First-principles data

Cu occupying a Ru site at the coincidence-site-lattice Σ9 (221)[1-10] symmetric tilt boundary in CsCl-type RuAl, A = 0.80 nm² per solute
functional: DFT-r2SCAN
remark: not checked against measurements
E_seg,min (from a substitutional site in bulk RuAl, negative if bound): -0.18 eV